When Sr7Mn4O15 (space group P21/c) is calculated with r²SCAN+U, the electrons per atom (filled shells, Mn 3d) is 4.8, the band centre from the valence band top (filled shells, Mn 3d) is -3.50 eV, the electrons per atom (filled shells, O 2p) is 5.1 and the band centre from the valence band top (filled shells, O 2p) is -1.89 eV. We ran r2SCAN meta-GGA on Cu5AuZnGa2 (space group Cmc21) and found that its electrons per atom (filled shells, Ga 4s) is 1.4, its band centre from the Fermi level (filled shells, Ga 4s) is -6.87 eV, its electrons per atom (filled shells, Ga 4p) is 2.7 and its band centre from the Fermi level (filled shells, Ga 4p) is -3.98 eV. When La6CuSe5 (space group C2/m) is calculated with r²SCAN+rVV10, the electrons per atom (filled shells, La 5d) is 2.2, the band centre from the Fermi level (filled shells, La 5d) is -2.71 eV, the electrons per atom (filled shells, La 4f) is 0.2, the band centre from the Fermi level (filled shells, La 4f) is -2.47 eV, the electrons per atom (filled shells, Cu 3d) is 9.6 and the band centre from the Fermi level (filled shells, Cu 3d) is -3.18 eV. When TlPuGeS4 (space group P-1) is calculated with r²SCAN+rVV10, the electrons per atom (filled shells, Tl 6s) is 1.9, the band centre from the valence band top (filled shells, Tl 6s) is -4.62 eV, the electrons per atom (filled shells, Tl 6p) is 0.8, the electrons per atom (filled shells, Pu 6d) is 1.9, the electrons per atom (filled shells, Pu 5f) is 5.3 and the band centre from the valence band top (filled shells, Pu 5f) is -0.67 eV. We ran r²SCAN+U on Ca8Mn6Ti2O23 (space group Pmm2) and found that its electrons per atom (filled shells, Mn 3d) is 4.8, its band centre from the Fermi level (filled shells, Mn 3d) is -4.84 eV, its electrons per atom (filled shells, Ti 3d) is 2.0, its band centre from the Fermi level (filled shells, Ti 3d) is -4.66 eV, its electrons per atom (filled shells, O 2p) is 5.1 and its band centre from the Fermi level (filled shells, O 2p) is -3.64 eV. When C6H26As2Mn3N8S6 (space group P-1) is calculated with r²SCAN+rVV10, the electrons per atom (filled shells, S 3p) is 4.8 and the band centre from the valence band top (filled shells, S 3p) is -2.97 eV. When Cs3RbTl2I6 (space group C2/m) is calculated with r²SCAN+rVV10, the electrons per atom (filled shells, Tl 6p) is 0.9, the electrons per atom (filled shells, I 5p) is 5.6 and the band centre from the valence band top (filled shells, I 5p) is -0.90 eV. We ran r2SCAN meta-GGA on BaCoUS3 (space group Cmcm) and found that its electrons per atom (filled shells, Ba 5p) is 6.0, its band centre from the Fermi level (filled shells, Ba 5p) is -14.22 eV, its electrons per atom (filled shells, Co 3d) is 7.8, its band centre from the Fermi level (filled shells, Co 3d) is -2.33 eV, its electrons per atom (filled shells, U 6d) is 2.6 and its electrons per atom (filled shells, U 5f) is 3.0. We ran r²SCAN+rVV10 on arsenic dioxide (space group P-1) and found that its electrons per atom (filled shells, As 4s) is 1.0, its band centre from the valence band top (filled shells, As 4s) is -7.82 eV, its electrons per atom (filled shells, As 4p) is 1.4, its band centre from the valence band top (filled shells, As 4p) is -4.70 eV, its electrons per atom (filled shells, O 2p) is 4.9 and its band centre from the valence band top (filled shells, O 2p) is -3.14 eV. We ran r²SCAN+U on LiCr3O8 (space group C2/m) and found that its electrons per atom (filled shells, Cr 3d) is 3.9, its band centre from the valence band top (filled shells, Cr 3d) is -3.76 eV, its electrons per atom (filled shells, O 2p) is 4.7 and its band centre from the valence band top (filled shells, O 2p) is -3.00 eV. We ran r2SCAN meta-GGA on Ca4InSn3 (space group Pmm2) and found that its electrons per atom (filled shells, Sn 5p) is 3.6 and its band centre from the Fermi level (filled shells, Sn 5p) is -2.16 eV. We ran r2SCAN meta-GGA on Sc3Ni8Au (space group R3m) and found that its electrons per atom (filled shells, Sc 3d) is 2.0, its band centre from the Fermi level (filled shells, Sc 3d) is -2.40 eV, its electrons per atom (filled shells, Ni 3d) is 8.9, its band centre from the Fermi level (filled shells, Ni 3d) is -1.94 eV, its electrons per atom (filled shells, Au 5d) is 9.6 and its band centre from the Fermi level (filled shells, Au 5d) is -5.04 eV. When AgHf4Te8 (space group F-43m) is calculated with r²SCAN+rVV10, the electrons per atom (filled shells, Ag 4d) is 9.9, the band centre from the Fermi level (filled shells, Ag 4d) is -4.90 eV, the electrons per atom (filled shells, Hf 5d) is 2.8, the electrons per atom (filled shells, Te 5s) is 1.8, the band centre from the Fermi level (filled shells, Te 5s) is -11.76 eV and the electrons per atom (filled shells, Te 5p) is 4.5. When La5AuGa2 (space group I4/mcm) is calculated with r2SCAN meta-GGA, the electrons per atom (filled shells, La 5d) is 2.2, the band centre from the Fermi level (filled shells, La 5d) is -1.36 eV, the electrons per atom (filled shells, La 4f) is 0.1, the band centre from the Fermi level (filled shells, La 4f) is -1.05 eV, the electrons per atom (filled shells, Au 5d) is 9.5 and the band centre from the Fermi level (filled shells, Au 5d) is -4.69 eV. We ran r²SCAN+rVV10 on gallium(II) sulfide (space group C2/m) and found that its electrons per atom (filled shells, Ga 4s) is 1.0, its band centre from the valence band top (filled shells, Ga 4s) is -6.58 eV, its electrons per atom (filled shells, Ga 4p) is 1.8, its electrons per atom (filled shells, S 3p) is 4.5 and its band centre from the valence band top (filled shells, S 3p) is -3.18 eV. When low-temperature Ru2Ge3 is calculated with r2SCAN meta-GGA, the electrons per atom (filled shells, Ru 4d) is 7.5, the band centre from the valence band top (filled shells, Ru 4d) is -2.75 eV, the electrons per atom (filled shells, Ge 4s) is 1.4, the band centre from the valence band top (filled shells, Ge 4s) is -8.90 eV, the electrons per atom (filled shells, Ge 4p) is 2.5 and the band centre from the valence band top (filled shells, Ge 4p) is -4.00 eV. We ran r²SCAN+U on BaSrYWO6 (space group P2) and found that its electrons per atom (filled shells, Ba 5p) is 5.9, its band centre from the valence band top (filled shells, Ba 5p) is -12.89 eV, its electrons per atom (filled shells, Y 4d) is 1.3, its band centre from the valence band top (filled shells, Y 4d) is -4.64 eV, its electrons per atom (filled shells, W 5d) is 3.2 and its band centre from the valence band top (filled shells, W 5d) is -5.35 eV. When Tl2W2O7 (space group P21/c) is calculated with r2SCAN meta-GGA, the electrons per atom (filled shells, Tl 6s) is 1.8, the band centre from the valence band top (filled shells, Tl 6s) is -2.88 eV, the electrons per atom (filled shells, Tl 6p) is 0.5, the band centre from the valence band top (filled shells, Tl 6p) is -3.46 eV, the electrons per atom (filled shells, W 5d) is 3.1 and the band centre from the valence band top (filled shells, W 5d) is -4.72 eV. When InTiPSe5 (space group C2/m) is calculated with r²SCAN+rVV10, the electrons per atom (filled shells, In 5s) is 1.9, the band centre from the valence band top (filled shells, In 5s) is -2.99 eV, the electrons per atom (filled shells, In 5p) is 1.0, the electrons per atom (filled shells, Ti 3d) is 2.6, the band centre from the valence band top (filled shells, Ti 3d) is -2.79 eV and the electrons per atom (filled shells, P 3p) is 2.9. When V3Rh3Pd2 (space group Immm) is calculated with r2SCAN meta-GGA, the electrons per atom (filled shells, V 3d) is 3.8, the band centre from the Fermi level (filled shells, V 3d) is -1.99 eV, the electrons per atom (filled shells, Rh 4d) is 8.3, the band centre from the Fermi level (filled shells, Rh 4d) is -3.09 eV, the electrons per atom (filled shells, Pd 4d) is 9.2 and the band centre from the Fermi level (filled shells, Pd 4d) is -3.49 eV. We ran r2SCAN meta-GGA on ZrCuAgIn (space group F-43m) and found that its electrons per atom (filled shells, In 5s) is 1.2, its band centre from the Fermi level (filled shells, In 5s) is -6.90 eV, its electrons per atom (filled shells, In 5p) is 2.8 and its band centre from the Fermi level (filled shells, In 5p) is -3.34 eV. When La2RuAgIn (space group P21/m) is calculated with r2SCAN meta-GGA, the electrons per atom (filled shells, La 5d) is 2.1, the band centre from the Fermi level (filled shells, La 5d) is -1.96 eV, the electrons per atom (filled shells, La 4f) is 0.2, the band centre from the Fermi level (filled shells, La 4f) is -1.56 eV, the electrons per atom (filled shells, Ru 4d) is 7.4 and the band centre from the Fermi level (filled shells, Ru 4d) is -1.99 eV. When C7H11NOS (space group P-1) is calculated with r²SCAN+rVV10, the electrons per atom (filled shells, C 2p) is 2.8, the band centre from the valence band top (filled shells, C 2p) is -5.21 eV, the electrons per atom (filled shells, H 1s) is 0.7, the band centre from the valence band top (filled shells, H 1s) is -5.65 eV, the electrons per atom (filled shells, O 2p) is 4.7 and the band centre from the valence band top (filled shells, O 2p) is -3.31 eV. We ran r2SCAN meta-GGA on Sr2MgIn3Ga4 (space group P-4m2) and found that its electrons per atom (filled shells, Ga 4p) is 2.5 and its band centre from the Fermi level (filled shells, Ga 4p) is -2.67 eV.